DFT results

## tetragonal AgZn₂GaSe₄ [I-42m, No. 121]
r²SCAN results
one-dimensional rms displacement of Ag atoms at 298 K: 0.154 Å
one-dimensional rms displacement of Zn atoms at 298 K: 0.121 Å
one-dimensional rms displacement of Ga atoms at 298 K: 0.103 Å
one-dimensional rms displacement of Se atoms at 298 K: 0.105 Å

## Si2BP [I-42d]
r²SCAN results
one-dimensional rms displacement of Si atoms at 298 K: 0.065 Å
one-dimensional rms displacement of B atoms at 298 K: 0.068 Å
one-dimensional rms displacement of P atoms at 298 K: 0.063 Å